DFT results

At the PBE+D3 level, rock-salt MgS [Fm-3m] shows a calculated band gap of 2.77 eV.
At the DFT-PBE level, Ir3Si [Pm-3m] shows a lowest optical phonon at the zone centre (negative if imaginary) of 55.56 cm⁻¹.
According to MEAM (force field), cubic diamond (C) (-0.8% [001] uniaxial strain) has a lowest optical phonon at the zone centre (negative if imaginary) of 735.9 cm⁻¹.
According to DFT-PBE, cubic Laves phase LuAl2 [Fd-3m] has a density of states within about 0.2 eV of the Fermi level of 0.582 states/eV per atom.
At the DFT-PBE level, Ge5C [I-4m2] shows a density of states within about 0.2 eV of the Fermi level of 0.123 states/eV per atom.
At the optB88-vdW level, TaMo [Pm-3m] (remark: doubtful) shows a mean Fermi velocity of 7.967 10⁵ m/s.
According to CHGNet 0.3.0 (machine-learned potential), AlAs (biaxially strained by +1.5% in the (110) plane) has an energy relative to the unstrained cell of 1.451 meV/atom and a mean in-plane stress, positive in tension of 0.673 GPa.
According to DFT (LDA), body-centered cubic Ba (under 6 GPa pressure) has a density of states within about 0.2 eV of the Fermi level of 1.029 states/eV per atom.
According to PBE0, Al2SbAs [P-4m2] has a calculated band gap of 2.02 eV.
At the DFT-PBE level, NbIr [Pmma] shows a density of states within about 0.2 eV of the Fermi level of 1.007 states/eV per atom and a mean Fermi velocity of 4.093 10⁵ m/s.
At the WC level, Nb2C [P-3m1] (under 12 GPa pressure) shows a density of states within about 0.2 eV of the Fermi level of 0.491 states/eV per atom and a mean Fermi velocity of 3.206 10⁵ m/s.
At the DFT-PBEsol level, wurtzite BeTe [P63mc] shows a shear modulus (Hill average) of 40.47 GPa, a Young's modulus (Hill average) of 99.16 GPa, an elastic constant C11 of 119.0 GPa, an elastic constant C12 of 35.62 GPa and an elastic constant C13 of 23.35 GPa.